## SiC [No. 216], substitutional Ti on the Si site at the C core of the Lomer edge dislocation, Burgers vector 1/2⟨110⟩, line along ⟨110⟩, glide plane (001), core structure: 5/7 ring, one defect per 12.3 Å of line
DFT-r2SCAN results
remark: the crystal between the cell's cores is strongly sheared
d_NN(Ti) at the dislocation core, q = 0: 2.04 Å
Löwdin atomic charge of Ti at the dislocation core (defect charge state 0): 1.24 e
distance of the lowest-energy site from the dislocation core centre, charge state 0: 3.1 Å
Voronoi excess volume, before segregation, of its most favourable core site at charge 0: 19.8 %